Compound & Space group & Case & Functional & Remark & Result \\
\hline
Ta11W & Cmmm & - & GGA-PBEsol & - & frequency of the lowest Γ-point optical mode (negative values denote imaginary frequencies) 88.07 1/cm \\
Hf2Zr2C3 & P-1 & - & HSE & - & density of states within about 0.2 eV of the Fermi energy 0.270 states/eV per atom \\
Mn2As (dimanganese arsenide) & F-43m & - & GGA-PBEsol & doubtful & unit cell dimension a 5.461 Å; ρ_calc 7.538 g/cm³; mean nearest-neighbour distance 2.365 Å; shortest interatomic distance 2.365 Å \\
ordered Zr0.25Ti0.75PtSi & Pm & - & r²SCAN & - & unit cell dimension a 6.433 Å; unit-cell edge length b 3.822 Å; unit cell dimension c 7.402 Å \\
SrCuCo2F8 & Cmmm & - & r2SCAN+rVV10 & - & E_form -2.59 eV/atom \\
BaAgAuS2 & C2/m & - & DD-RSH-CAM & - & computed max. energy gap near EF 1.923 eV; computed E_gap (HOMO-LUMO) 1.923 eV \\
PtPdNi2 & R-3m & Co_{Ni} defect (next to 9 Ni and 3 Pd), 25% Co & GGA-PBEsol & - & unit cell dimension a 2.647 Å; unit cell dimension c 50.99 Å; avg. dopant–NN distance (12 neighbors) 2.577 Å; volumetric strain based on volume per atom 0.097 % \\
CrIr & Pmma & - & GGA-PBEsol & doubtful & mean magnitude of the group velocity on the Fermi surface 3.730 10⁵ m/s \\
K2MgCoH6 (11-20) surface & P-3m1 & 8.6 Å film & r²SCAN & - & E_surf 0.29 J/m2 \\
Si4C3Sn & R3m & neutral v_{Si} defect (next to 1 C), 32-atom cell & GGA-PBEsol & - & density of states within about 0.4 eV of the Fermi energy 0.126 states/eV per atom \\
NbRh8 (001) surface & I4/mmm & 5.7 Å film & HSE12s & - & density of states within about 0.2 eV of the Fermi energy 1.201 states/eV per atom \\
MgY6Ru5 (001) surface & Immm & 14.4 Å film & MACE-MPA-0 (machine-learned potential) & - & E_surf 1.27 J/m2 \\
ordered TaW0.5Mo0.5Se4 & P1 & neutral W_{Se} defect (site 5 of 8), 24-atom cell, from the pure elements & r²SCAN & doubtful: it includes the strain energy of another functional's geometry & energy of formation 4.57 eV \\
CrNbCN & R3m & neutral Nb_{Cr} defect, 28-atom cell & HSE03 & - & net magnetic moment of the simulation cell (spin only) 11.28 μB; maximum site-projected spin moment 2.360 μB \\
W2Mo4C5Si & P3m1 & Sb_{Si} defect, 1 in 4 & GGA-PBEsol & - & density of states within about 0.4 eV of the Fermi energy 0.385 states/eV per atom \\
Lu2Cu2SrPbSe6 & Amm2 & - & DFT-LDA & doubtful: it includes the strain energy of another functional's geometry & E_mix (ref. LuCuPbSe3 and LuCuSrSe3, both Cmcm) -0.605 meV per atom \\